MgCl₂(101̄4) facet, top Mg atom (originally bonded to 5 Cl) carrying 1 TMEDA (TMEDA = tetramethylethylenediamine), 1.56 nm² slab cell / r2SCAN+rVV10 / Bader net atomic charge (NAC) of Mg: 1.74 e / Q_Bader(ligands, total): 0.00 e / outward displacement of the Mg atom: 0.40 Å / shortest magnesium–surface bond length: 2.43 Å / number of remaining Mg–surface bonds: 5
CCCCC* on Mo(321) / rev-vdW-DF2 / shortest interfacial C–Mo bond, adsorbate C to surface Mo: 2.15 Å / longest intra-adsorbate C-C bond length: 1.50 Å
fourth transition state in the aqueous cleavage of the Si-Ge bond of SiH(OH)2-GeH3 (a cluster model of SiGe) by water, 3 further explicit waters, in pure water, associative path; at this point: H transfer / B3LYP-D4/C-PCM / interatomic distance r(Si-Ge) for the bond to the departing group: 4.172 Å / imaginary frequency magnitude: 836 1/cm
the gas-phase reaction Pt(MeCp)Me3 + NH3 → Pt(MeCp)Me2(NH2) + CH4 / CCSD(T)//PBE0-D3(BJ) (remark: not checked against measurements; the barrier from the reactants' complex may be much higher) / one-step enthalpic barrier at 298 K, measured from the isolated reactants: 202.2 kJ/mol
alpha-AlF3 in R-3c, interstitial Ru / G₀W₀@r2SCAN + r2SCAN relaxation energies (remark: a lower state may be missing; less sure for a partly filled d or f shell; an unsure finite-size correction; the host's gap may be too narrow; the guest may have taken a host atom's site; not converged with the cell's size; not checked against measurements) / transition level ε(3+/2+) measured from the VBM: 5.42 eV
low-density amorphous InGaZnO₄ (4.75 g/cm³), In atom (bonded to 5 O; 3.96 Å from the defect) at an O vacancy holding one H (charge +1; as H on metal; the missing O was bonded to 1 In, 1 Ga and 1 Zn; nearest metals Zn at 1.8 Å, Ga at 2.2 Å, In at 2.2 Å, Ga at 3.2 Å and Zn at 3.7 Å) / r²SCAN (remark: such values missed their lab check, which had only other elements; a learned potential made the glass) / ¹¹⁵In quadrupolar coupling constant C_Q: 361 MHz / electric field gradient asymmetry parameter: 0.38
rutile TiO2 with 2 Ga for Ti and 1 O vacancy in 8 formula units, lowest arrangement found, (001) film at +2% biaxial strain, space group P1, the ideal rutile cell's axes a ≤ b, single domain at 0 K and fixed strain / r2SCAN+rVV10 with PBEsol's Born charges and ε∞ (remark: this method missed its lab check; the cell is polar, so this may be a frozen ferroelectric's response; undoped rutile TiO2 comes out much too soft) / directionally averaged static relative permittivity ε_r: 89.5 / static dielectric constant ε_s normal to the film plane: 51.3 / static ε_r (E ∥ a): 91.8 / static dielectric constant along b: 125 / total (ionic + electronic) dielectric constant in the c direction: 51.3
the reaction Ir(C2H5)F5* + H* → IrF5* + C2H6* on Ir(111) / harmonic transition-state theory on rev-vdW-DF2 (remark: this method missed its lab check on barriers; the saddle is only one stage's, and another may be higher; DFT didn't follow the whole path; further bonds break past the saddle) / log10 of the forward rate constant in s⁻¹ at 200 °C, per site at unit coverages: 0.7 / log10 of the forward rate constant in s⁻¹ at 300 °C, per site at unit coverages: 2.8 / log10 of the forward rate constant in s⁻¹ at 400 °C, per site at unit coverages: 4.3 / log10 of the backward rate constant in site⁻¹ s⁻¹ at 300 °C and unit coverages: 0.4
Ru(PF₃)₅(g) + 10 NH₃(g) → Ru(s) + 5 N₂(g) + 5 PH₃(g) + 15 HF(g) / RPBE//rev-vdW-DF2 (remark: this method missed its lab check, putting depositions too far uphill) / electronic energy change of the reaction, ΔE: 14.72 eV / Gibbs free energy change at 200 °C for gaseous reactants and products each at 1 bar: 2.76 eV / Gibbs free energy change at 300 °C for gaseous reactants and products each at 1 bar: 0.71 eV / Gibbs free energy change at 400 °C for gaseous reactants and products each at 1 bar: -1.35 eV
H-saturated Si(100)-2×1 (two H per dimer, one on each Si), band of the antisymmetric C-H stretch of CH3 bonded to N (the higher in wavenumber of 2 such; one mode per cell) at the reacting site after the step Si-H* + Hf(NEtMe)4 → Si-Hf(NEtMe)3* + HNEtMe, 1.2 nm² per periodic cell / GGA-PBEsol (remark: the product may have lower forms) / ν̃_harm: 3011 1/cm
monoclinic hafnium oxide in P2₁/c, interstitial B atom, charge +1, C1 symmetry, local vibrational mode: the highest of 2 / r²SCAN / mode kinetic energy fraction on the defect B: 0.66 / fraction of the mode's kinetic energy on one O atom 1.41 Å from the defect B atom: 0.25 / fraction of the mode's kinetic energy on one O atom 1.43 Å from the defect B atom: 0.08
monolayer MoS2, with one top S in 16 missing, etch step NF3(g) → F (on 2 Mo) + NF2 (near the surface, with no covalent bond to it) (NF3 breaking its N-F bond), A_cell = 1.40 nm² / transition-state theory on HSE06-D3(BJ)//r2SCAN+rVV10 (remark: not checked against measurements; the path was followed in a higher electronic state) / log10 of the rate of passage through the TS in s⁻¹ per free site from the gas-phase reactant at 1 Torr and 25 °C: -5.0 / log10 of the rate of passage through the TS in s⁻¹ per free site from the gas-phase reactant at 1 Torr and 250 °C: -1.6 / log10 of the rate of passage through the TS in s⁻¹ per free site from the gas-phase reactant at 1 Torr and 600 °C: 0.3 / log base 10 of the per-second reaction rate constant of the adsorbed species at 25 °C: 2.7 / log base 10 of the per-second reaction rate constant of the adsorbed species at 250 °C: 6.8
a-Ga-Zn-O (cation ratio Ga:Zn = 2:1), Ga atom (bonded to 4 O; 3.70 Å from the defect) at an O vacancy holding one H (charge -1; as H on metal; the missing O was bonded to 2 Ga and 1 Zn; nearest metals Ga at 1.3 Å, Ga at 2.0 Å, Zn at 2.1 Å, Ga at 3.1 Å and Ga at 3.3 Å) / HSE06 on r2SCAN geometries (remark: such values missed their lab check; a learned potential made the glass; metals trap two of the electrons, and in HSE06 such forms are almost never as stable as charge +1; the sign means little, as η is near 1) / ⁷¹Ga C_Q: 22.6 MHz
gaseous MgI, name: magnesium monoiodide / B2GP-PLYP-D3(BJ)//ωB97X-D3(BJ) (remark: not checked against measurements) / IE_v: 7.45 eV / adiabatic ionization energy: 7.44 eV / EA_v: 1.43 eV / adiabatic EA: 1.65 eV / anion vertical detachment energy: 1.74 eV
the gas-phase reaction Sb(NEt2)3 + H2O → Sb(NEt2)2(OH) + HNEt2 / r2SCAN-D4//PBE0-D3(BJ) (remark: not checked against measurements; the barrier from the reactants' complex may be much higher) / one-step enthalpic barrier at 298 K, measured from the isolated reactants: 2.6 kJ/mol
titanium at the coincidence-lattice interface of iridium (111) with the (0001) face of β-phase Si₃N₄, Γ = 1/1.60 atoms/nm², 25:3 interface supercell, twisted by 30°, Si₃N₄ lattice strained 3.2% and 3.2% / r²SCAN (remark: not checked against measurements; an idealized interface, with no sites tried inside the Si3N4) / surface segregation energy E_seg^surf relative to substitution in bulk Ir, solute on the Ir fracture surface (negative if bound): -0.40 eV
coherent epitaxial Ag film on Fe(100), 3 ML coverage / r2SCAN+rVV10 / work function: 4.38 eV / shortest adlayer–Fe(substrate) interatomic distance, first adlayer: 2.75 Å / QTAIM (Bader) charge per atom of the first layer: -0.19 e / magnitude of the Hirshfeld spin population N↑ − N↓ per atom in the top layer: 0.02 μB / top-layer ε_d relative to E_F: -4.33 eV
atomic O adsorbed on fluorinated bixbyite Y2O3(111), with 9.3 F per nm², coverage 0.52 per nm² / HSE06-D3//r2SCAN+rVV10 (remark: not checked against measurements; one of several forms of this termination) / adsorption energy E_ads (negative = exothermic): -2.23 eV / E_ad referenced to 0.5 O₂: 0.48 eV
niobium nitride Nb₄N₃ in I4/mmm, solute Cu atoms, Δμ_i ≤ 0 and vacancy E_f ≥ 0 as the only bounds on the rich limits, no limits from other compounds / r²SCAN (remark: not checked against measurements; this route is in doubt) / equilibrium activation energy for diffusion by the interstitial mechanism, relative to its most stable site (Nb-rich limit): 4.32 eV / equilibrium activation energy for diffusion by the interstitial mechanism, relative to its most stable site (N-rich limit): 5.95 eV
C₂H₆ adspecies on the Al termination of RuAl(100) / rev-vdW-DF2 / C–H bond distance in the adsorbate: 1.10 Å / internal C-C bond length of the adsorbate: 1.52 Å
4H-silicon carbide, complex formed by an interstitial N atom and an interstitial O atom, 4H polytype, charge 0, spin 1/2, about Cs symmetry, nucleus: C with 1 N at 1.35 Å, 1 O at 1.36 Å and 2 Si at 1.89 Å, 1.35 Å from the atom with the most spin / HSE (remark: this charge is never the stable one) / ¹³C hyperfine A-tensor eigenvalue closest to zero: 31.5 MHz / ¹³C hyperfine principal value A_2 (intermediate in magnitude): -32.6 MHz / principal ¹³C hyperfine coupling constant of largest magnitude: -36.2 MHz / core-polarization contribution to the ¹³C isotropic hyperfine coupling constant: -22.1 MHz
bare Ru(0001) compared with AlN(0001) (0.75 ML NH₂ and 0.25 ML NH₃ on the top-layer Al sites), initial uptake of RuO4 with no inhibitor, p_precursor = 10 Pa / transition-state theory on optB88-vdW//r2SCAN+rVV10 (no better than guessing on published processes) (remark: r2SCAN+rVV10 missed its lab check on sticking probabilities; first steps on ideal surfaces, not a film's selectivity; the limits are for a further step that takes 1 s or no time; this approach missed its lab check on selectivity; uptake on Ru(0001) may be too high) / lower estimate of log10 of the relative uptake rate, Ru(0001) vs. AlN, at T = 150 °C: 22.3 / lower estimate of log10 of the relative uptake rate, Ru(0001) vs. AlN, at T = 250 °C: 18.7 / lower estimate of log10 of the relative uptake rate, Ru(0001) vs. AlN, at T = 350 °C: 16.2 / upper bound of log_10(r_Ru(0001)/r_AlN), r = uptake rate, at 150 °C: 28.9 / upper bound of log_10(r_Ru(0001)/r_AlN), r = uptake rate, at 250 °C: 26.7 / upper bound of log_10(r_Ru(0001)/r_AlN), r = uptake rate, at 350 °C: 25.1
wz-ZnO with a cation-site Sr concentration of 25%, cell and ions relaxed to zero stress, single Zn₃₆Sr₁₂O₄₈ SQS cell / HSE (remark: not checked against measurements) / open-circuit LA velocity along c, v_L^D: 5.59 km/s
β-Si3N4(0001) with 6.0 NH2 and 6.0 NH per nm², N atom (in C6H18N3Zr; bonded to 2 C and Zr; accepting an H bond from N; one of 3 alike) of the adsorbed product of the step N-H* + Zr(NMe2)4 → N-Zr(NMe2)3* + HNMe2, coverage 0.67 per nm² / r2SCAN ΔSCF on r2SCAN+rVV10 geometries (remark: not checked against measurements; the product may have lower forms) / N 1s binding energy shift with respect to N bound to 2 C and one Zr in gas-phase TDMAZr: -1.64 eV / initial-state N 1s binding-energy shift vs. N bound to 2 C and Zr in Zr(NMe2)4(g): -0.80 eV / final-state (screening) part of the N 1s shift (relative to N bonded to 2 C and Zr in gaseous Zr(NMe2)4): -0.84 eV